First-principles data

At the harmonic transition-state theory on r²SCAN+rVV10//rev-vdW-DF2 level, CH3CH2CH2* → CH3CH2CH* + H* on Rh(100) (remark: the same calculation in rev-vdW-DF2 missed its lab check on barriers) shows a decadic logarithm of the forward rate coefficient in s⁻¹ at 200 °C of 11.3, a decadic logarithm of the forward rate coefficient in s⁻¹ at 300 °C of 11.6, a decadic logarithm of the forward rate coefficient in s⁻¹ at 400 °C of 11.9 and a lg(k_rev/s⁻¹) at 300 °C, site-normalised, unit coverages of 6.4.

According to LAK on r²SCAN geometries, an O atom (bonded to 2 In and 2 Zn; 3.84 Å from the defect) at interstitial H (charge +1; as a hydroxyl; nearest metals Zn at 2.3 Å, Zn at 2.3 Å, Zn at 2.6 Å, In at 2.6 Å and In at 2.8 Å) in amorphous In-Zn-O with In:Zn = 1:1 (remark: such values missed their lab check; a learned potential made the glass) has a ¹⁷O quadrupole coupling C_Q (eQV_zz/h) of -1.93 MHz.

According to r2SCAN, a Zn atom (neighbours O at 1.96, 2.00 and 2.09 Å; nearest metal Zn at 2.75 Å; 2.11 Å from the defect) with the most spin in its sphere at an O vacancy holding one H (charge 0; as H on metal; the missing O was bonded to 4 Zn; nearest metals Zn at 2.0 Å, Zn at 2.0 Å, Zn at 2.1 Å, Zn at 2.3 Å and Zn at 3.5 Å) in amorphous Ga-Zn-O with Ga:Zn = 1:5 (remark: a learned potential made the glass; it may ionize in a larger cell; this form is never the stable one in HSE06) has a s-projected atomic spin population (PAW sphere) of 0.075 electrons, a p-projected spin density integrated over the atomic PAW sphere of 0.054 electrons and a d spin density integrated over the atom's PAW sphere of 0.008 electrons.

At the PBEsol level, hexagonal ZnS (space group P63mc, no. 186) (wurtzite structure, in tension along [10-10], other stresses relaxed) shows a true tensile stress at 1% strain of 0.93 GPa, a true tensile stress at 2.5% strain of 2.35 GPa, a true tensile stress at 5% strain of 4.68 GPa, a true tensile stress at 7.5% strain of 6.90 GPa, a true tensile stress at 10% strain of 9.01 GPa and a true tensile stress at 12.5% strain of 10.8 GPa.

At the HSE06//r²SCAN+rVV10 level, the reaction HI(g) → I(surface) + 1/2 H2(g) on originally adsorbate-free Si(111) in the (2×2) adatom/rest-atom reconstruction, with 2.6 I nm⁻² added by adsorption (1.53 nm² cell) (remark: r2SCAN+rVV10 missed its lab check on metals; a rebuilt layer, which a real surface needn't reach) shows a mean energy change of the reaction on going from zero to this coverage of -1.86 eV.

At the PBEsol ΔSCF on r²SCAN+rVV10 geometries level, an N atom (bonded to 2 C and Sn; N-C 1.44 to 1.45 Å, N-Sn 2.08 Å) of intact adsorbed Sn(NMe2)4 on hydroxylated monoclinic HfO2(-111), with 2.3 terminal OH and 2.3 bridging OH per nm² (coverage 0.76 per nm²) (remark: its lab check passed, but had no case like this; at best metastable, as a reacted form is lower) shows a N 1s binding energy (referenced to the vacuum level of the adsorbate-free surface, calibrated to one measured line) of 402.50 eV.

According to HSE06 on r²SCAN geometries, an O atom (bonded to 3 Ga; 3.50 Å from the defect) at interstitial H (charge +1; as a hydroxyl; nearest metals Ga at 2.3 Å, Ga at 2.4 Å, Ga at 2.4 Å, Ga at 2.5 Å and Ga at 2.9 Å) in amorphous-phase Ga2O3 (remark: such values missed their lab check; a learned potential made the glass) has a ¹⁷O quadrupole coupling C_Q (eQV_zz/h) of 6.43 MHz.

According to r2SCAN, cubic NbN (space group Fm-3m, no. 225) (under a constant hydrostatic tension of 2 GPa) (remark: in r2SCAN the structure is unstable, or nearly so, even before it's strained) has a lattice parameter a of 4.420 Å. In experiments on NbN (NaCl type (B1), Fm-3m) at ambient pressure, a = 4.41 Å.

At the rev-vdW-DF2 level, SiH3N(CH3)2 adsorbed on (112)-oriented, Si-terminated tetragonal MoSi2 after prior adsorption of 19.4 Mo atoms/nm² (1.24 nm² cell) (remark: the surface itself rearranges; the layer rearranges into a lower form than its reference; an adsorbed state may be short-lived; it may split as it lands) shows a smallest bond length between N of the adsorbate and Mo of the surface of 2.19 Å, a smallest bond length between Si of the adsorbate and Mo of the surface of 2.68 Å, a smallest bond length between H of the adsorbate and Mo of the surface of 1.81 Å, a C–N bond length in the adsorbate of 1.48 Å, a N–Si bond length in the adsorbate of 1.89 Å and a longest Si–H bond in the adsorbed species of 1.79 Å.

At the r²SCAN + harmonic transition-state theory level, a Ge dangling bond (backed by two Ge and one O) near the interface of HfO2 on Ge(001) (0.4 Å into the Ge from interface 2, the lower (001) face of Ge against HfO2, total charge +1, reaction: Ge-H → bare Ge + H in a nearby bond) (remark: one path at one site in one model; a route with other bond changes is lower; more than one step, with one saddle converged; a carrier stays in the bands, so the reacting atoms have another charge; only H's modes are counted; no tunnelling; not checked against measurements) shows a hydrogen-to-deuterium isotope effect on the forward reaction rate at 125 °C of 1.9, a hydrogen-to-deuterium isotope effect on the forward reaction rate at 400 °C of 1.6, a kr,H/kr,D at 125 °C of 1.6 and a kr,H/kr,D at 400 °C of 1.5.

At the B3LYP-D4/C-PCM level, transition state 3 of Si-N scission in the silicon nitride model cluster Si(NH2)2(OH)-NHSiH3 by F⁻ in water (1 further explicit water, etchant at 1 mol/L, associative path; at this point: Si-N breaks and H transfer) shows a Si(central)–N(leaving) bond length of 2.377 Å and an imag. freq. (abs. value) of 140 cm^-1.

At the PBEsol on HSE06 geometries level, boron on the gallium site neighboring manganese on the gallium site in wurtzite GaN (space group P63mc, no. 186) (charge 0, spin 2, about C1 symmetry, nucleus: Ga with 4 N at 1.95 to 1.96 Å, 3.18 Å from the atom with the most spin) (remark: the sign means little, as η is near 1) shows an e²qQ/h for ⁶⁹Ga of 2.06 MHz.